DFT results

Crystal, Space group, Method, Optical birefringence, Refractive index
HgCdP4, Pc, "r2SCAN, of the electrons alone, at long wavelengths", 0.098, 3.184